DFT results

r²SCAN gives amorphous Hf58Y28Zr14 oxide (remark: a learned potential made the glass) an ε(0) of 18.8.

r²SCAN gives glassy Sn21.4Mg9In4.1Ga3O62.5 (remark: a learned potential made the glass) an ε(0) of 14.5.